Calculated properties

W(C6H6)2 adsorbed on W(110) by rev-vdW-DF2 (remark: this method missed its lab check) → adsorption energy (negative if bound) -1.91 eV, formation energy (against W(s), CH4(g) and H2(g)) 13.33 eV
rutile TiO2(110) fluorinated to 5.2 bridging and 5.2 terminal F atoms nm⁻², surface Ti atom (bonded to 4 O and 2 F; 1.9 Å below the surface's top heavy atom; one of 6 alike) by r2SCAN on r2SCAN+rVV10 geometries (remark: one of several forms of this termination; the surface is metastable, as it has a lower form; less sure, as electrons probably drifted into a level that the hole pulls down) → Bader charge of Ti (with the core hole, counting its charge) 2.15 e
α-quartz SiO2, Ge–C defect pair (GeSi–CSi), charge -1, spin 1/2, about C1 symmetry, nucleus: O with 1 Si at 1.60 Å and 1 Ge at 1.90 Å, 1.9 Å from the atom with the most spin by PBEsol on HSE06 geometries (remark: this charge is never the stable one) → isotropic ¹⁷O hyperfine coupling a -106 MHz, axial ¹⁷O hyperfine coupling b (A∥ = a + 2b) -28.7 MHz, net spin on the atom (in its Voronoi cell) 0.180 electrons
monoclinic HfO2(010) between Pt(111) electrodes, Hf atom (bonded to 7 O at 2.05 to 2.22 Å; 5.3 Å into the monoclinic HfO2(010) from the electrode's outer plane) in a stack by r²SCAN (remark: one small model of the interface) → Bader charge of Hf (ground state) 2.73 e, gain of electrons on the atom with a core hole (in the bands within about 1 eV of the Fermi level) 0.09
inward diffusion of H at the Rh(111) surface, the most weakly bound atom of an adsorbed layer of 14.2 H atoms/nm² (8 per cell), with the others left on the surface, from its most stable site on the surface to that up to 2.15 Å deep by rev-vdW-DF2 (remark: not checked against measurements) → overall barrier (without zero-point energy) 0.83 eV, zero-point correction to the barrier 0.03 eV, rate prefactor (300 °C) 8.8e+12 s⁻¹
initially bare TiN(100), then modified (N replaced by 2 O: 5.6 per nm²), recoil ejection of O from the surface, O atom 0.02 Å below the topmost atom, with 2 O-Ti bonds to the surface, 11.93 eV recoil along the outward surface normal, 0.71 nm² cell, 0 K, single trajectory by r2SCAN molecular dynamics → force pulling the O back (at 43.87 fs) 1.19 eV/Å, force pulling the O back (at 53.8 fs) 0.79 eV/Å, force pulling the O back (at 64.36 fs) 0.43 eV/Å
gaseous MoCl3(PMe3)2⁺, triplet, cation of: trichlorobis(trimethylphosphine)molybdenum by ωB97X-D3(BJ) → Mo-Cl distance (center to ligand) 2.232 Å, Mo-P distance (center to ligand) 2.526 Å, Cl-Mo-Cl angle 120 degrees, Cl-Mo-P angle 90 degrees, P-Mo-P angle 180 degrees
a-HfO2 slab with 6.7 surface OH per nm², reaction O-H* + HfCl4 → O-HfCl3* + HCl at a full inhibitor layer of bis(dimethylamino)dimethylsilane (bound by SiMe2(NMe2)2 + H* → SiC4H12N* + C2H7N; 1.7 per nm²), supercell area 1.19 nm², p_gas = 10 Pa by transition-state theory on HSE06-D3(BJ)//r2SCAN+rVV10 (remark: not checked against measurements; one patch of a glass that a learned potential made; with estimated vibrations) → Arrhenius activation energy of the reaction from the adsorbed state (250 °C) 1.56 eV, log10 of the rate constant of the reaction from the adsorbed state in s⁻¹ (250 °C) -1.9, log10 of the reaction probability per collision (250 °C) 0.0
gas-phase RuF⁺ production via e⁻ + RuF(OH) → RuF⁺ + OH + 2e⁻ by B2GP-PLYP-D3(BJ)//ωB97X-D3(BJ) (remark: not checked against measurements) → thermochemical threshold energy at 0 K 12.32 eV
gaseous SnCl2(OiPr), name: dichloro(isopropoxo)tin by ωB97X-D3(BJ) → shortest Sn-Cl distance (center to ligand) 2.321 Å, longest Sn-Cl distance (center to ligand) 2.336 Å, Sn-O distance 1.953 Å, Cl-Sn-Cl angle 108 degrees, smallest Cl-Sn-O angle 104 degrees, largest Cl-Sn-O angle 106 degrees
Cl/Ge(001)-(2×1), reaction SiH3(g) + Cl* → SiH3Cl(g) (abstraction by a radical) at a surface Ge atom, slab model with a 2.56 nm² lateral cell by HSE06-D3(BJ)//r2SCAN+rVV10 (remark: not checked against measurements) → reaction energy (from the separated reactants to the separated products) -1.04 eV, reaction energy (from the separated reactants to the adsorbed products, before desorption) -1.41 eV, desorption energy of the gaseous product 0.37 eV
oxygen interstitial (O_i) in amorphous In-Ga oxide with In:Ga = 2:1, charge -2, as an oxide ion, with O bonded to Ga at 1.88 Å, In at 2.05 Å, In at 2.10 Å by r²SCAN (remark: a learned potential made the glass) → highest harmonic wavenumber of the defect's atoms, with the host held 669 cm-1, Bader charge of that O -1.32 e